First-principles data

We ran r2SCAN+rVV10 on Ba2Pd4SnBi3 (space group P-4m2) and found that its states at the Fermi level per eV per atom of its element (Ba 5d) is 0.49, its states at the Fermi level per eV per atom of its element (Pd 4d) is 0.33, its states at the Fermi level per eV per atom of its element (Sn 5s) is 0.10, its states at the Fermi level per eV per atom of its element (Sn 5p) is 0.57, its states at the Fermi level per eV per atom of its element (Bi 6s) is 0.046 and its states at the Fermi level per eV per atom of its element (Bi 6p) is 0.60.

We ran r2SCAN meta-GGA on Ce7Ni3 (space group P63mc) and found that its largest spin moment within a sphere is 0.90 μB, its mean spin splitting in the top 1 eV of filled states is 0.012 eV, its mean spin splitting in the bottom 1 eV of empty states is 0.005 eV and its largest spin polarisation of a current is 0.0 %.